Calculated properties

Ba$_{3}$Ge$_{2}$Si$_{2}$ (Immm, orthorhombic) | DFT-r2SCAN | volume per atom 29.3 Å^3/atom